Calculated properties

## Y,F-codoped polar orthorhombic ZrO2 (Pca2₁) with Y on 3.12% of cation sites and F on 1.56% of anion sites, zero external stress, one special quasi-random Zr31YO63F cell, domain-wall-free switching with interchange of the spacer and polar layers
r²SCAN results
remark: not checked against measurements
polarization reversal barrier: 46.6 meV per formula unit
energy difference between the reversed and initial states at fixed dopant positions: 15.6 meV per formula unit
spontaneous polarization P_s (half the switched charge along c): 50.1 μC cm⁻²

## polar o-Hf0.5Zr0.5O2 co-doped on the cation sublattice with In (12.5%) and Nb (12.5%), zero pressure, single Hf12Zr12In4Nb4O64 SQS realization, lowest switching path found with all atoms free to move independently, 32 f.u.
LDA results
remark: not checked against measurements
polarization reversal barrier: 40.6 meV per formula unit

## wurtzite AlN doped with 16.7% In on the cation sites, (0001) film, biaxial strain ε = +1%, one Al40In8N48 quasirandom cell, lowest-lying unconstrained +P to −P path found, 48 f.u.
HSE06 on r2SCAN+rVV10 geometries results
remark: not checked against measurements
polarization reversal barrier: 89.1 meV per formula unit

## wurtzite Al0.67Sc0.33N doped with 8.33% Ga on the cation sites, (0001)-oriented film at 0% epitaxial strain, biaxial, one Al28Sc16Ga4N48 special quasirandom structure, uniform switching through the hexagonal layered (h-BN-type) phase
r²SCAN results
remark: not checked against measurements
polarization reversal barrier: 256.0 meV per formula unit
energy difference between the reversed and initial states at fixed dopant positions: 2.0 meV per formula unit

## Sr-substituted polar orthorhombic HfO2 with Sr on 3.12% of cation sites and 1.56% of the O sites vacant to compensate it, (111) film with ε_xx = ε_yy = -3% in the film plane, one Hf31SrO63 SQS supercell, all polar units switched together via the tetragonal phase
PBEsol results
remark: not checked against measurements; the tetragonal structure is no minimum here, so the path may pass by others
polarization reversal barrier: 54.0 meV per formula unit
energy difference between the reversed and initial states at fixed dopant positions: 42.4 meV per formula unit
spontaneous polarization P_s (half the switched charge along c): 54.5 μC cm⁻²

## wurtzite Al0.83Sc0.17N with La on 12.5% of the cation sites, stress-free, one quasi-random Al34Sc8La6N48 cell, lowest unconstrained path found for polarization reversal in 48 formula units
r²SCAN results
remark: not checked against measurements
polarization reversal barrier: 21.2 meV per formula unit

## Sr-substituted polar orthorhombic ZrO2 with Sr on 3.12% of cation sites and 1.56% of the O sites vacant to compensate it, 0% biaxially strained (111) film, disorder represented by a single Zr31SrO63 SQS, concerted polarization flip via Pbcm as the oxygens pass between cations from one side of their plane to the other
LDA results
remark: not checked against measurements
polarization reversal barrier: 132.5 meV per formula unit
energy difference between the reversed and initial states at fixed dopant positions: -0.1 meV per formula unit
spontaneous polarization P_s (half the switched charge along c): 64.6 μC cm⁻²

## Mg-substituted polar orthorhombic HfO2 with Mg on 3.12% of cation sites and 1.56% of the O sites vacant to compensate it, +2% biaxially strained (111) film, disorder represented by a single Hf31MgO63 SQS, concerted polarization flip via Pbcm as the oxygens pass between cations from one side of their plane to the other
LDA results
remark: not checked against measurements
polarization reversal barrier: 166.9 meV per formula unit
energy difference between the reversed and initial states at fixed dopant positions: -1.4 meV per formula unit
spontaneous polarization P_s (half the switched charge along c): 69.3 μC cm⁻²

## Ca-substituted polar orthorhombic Hf0.5Zr0.5O2 with Ca on 3.12% of cation sites and 1.56% of the O sites vacant to compensate it, (111) film, biaxial strain ε = -2%, one Zr16Hf15CaO63 quasirandom cell, lowest-lying unconstrained +P to −P path found, 32 f.u.
r²SCAN results
remark: not checked against measurements
polarization reversal barrier: 29.6 meV per formula unit

## wurtzite Al0.75Sc0.25N doped with 4.17% Y on the cation sites, zero pressure, single Al34Sc12Y2N48 SQS realization, lowest switching path found with all atoms free to move independently, 48 f.u.
HSE06 on r2SCAN+rVV10 geometries results
remark: not checked against measurements
polarization reversal barrier: 67.2 meV per formula unit

## Y-substituted polar orthorhombic Hf0.5Zr0.5O2 with Y on 6.25% of cation sites and 1.56% of the O sites vacant to compensate it, (111) film with ε_xx = ε_yy = +3% in the film plane, one Hf15Zr15Y2O63 SQS supercell, all polar units switched together via the tetragonal phase
HSE06 on r2SCAN+rVV10 geometries results
remark: not checked against measurements; the tetragonal structure is distorted
polarization reversal barrier: 15.7 meV per formula unit

## Ca-substituted polar orthorhombic ZrO2 with Ca on 3.12% of cation sites and 1.56% of the O sites vacant to compensate it, (111) film, biaxial strain ε = -2%, one Zr31CaO63 quasirandom cell, lowest-lying unconstrained +P to −P path found, 32 f.u.
r²SCAN results
remark: not checked against measurements
polarization reversal barrier: 23.1 meV per formula unit

## wurtzite AlN doped with 33.3% Lu on the cation sites, (0001)-oriented film at +3% epitaxial strain, biaxial, one Al32Lu16N48 special quasirandom structure, uniform switching through the hexagonal layered (h-BN-type) phase
LDA results
remark: not checked against measurements
polarization reversal barrier: 119.1 meV per formula unit
energy difference between the reversed and initial states at fixed dopant positions: 1.5 meV per formula unit
spontaneous polarization P_s (half the switched charge along c): 87.8 μC cm⁻²

## Hf0.5Zr0.5O2 (polar orthorhombic, Pca2_1) co-doped with Y on 3.12% and Sc on 3.12% of cation sites, with charge-compensating vacancies on 1.56% of the O sublattice, zero external stress, one special quasi-random Hf15Zr15YScO63 cell, domain-wall-free switching with interchange of the spacer and polar layers
r2SCAN+rVV10 results
remark: not checked against measurements; the band's highest image may be no saddle; another path to the same state is lower
polarization reversal barrier: 105.7 meV per formula unit

## wurtzite GaN doped with 16.7% B on the cation sites, (0001) film, biaxial strain ε = +3%, one Ga40B8N48 quasirandom cell, lowest-lying unconstrained +P to −P path found, 48 f.u.
r²SCAN results
remark: not checked against measurements
polarization reversal barrier: 91.9 meV per formula unit

## polar o-phase of Hf0.5Zr0.5O2 (Pca2₁), film orientation (001), biaxial strain +2%, one Hf16Zr16O64 SQS, switching path: uniform, polar ↔ spacer layer swap
PBEsol results
remark: not checked against measurements
polarization reversal barrier: 17.9 meV per formula unit
spontaneous polarization P_s (half the switched charge along c): 46.9 μC cm⁻²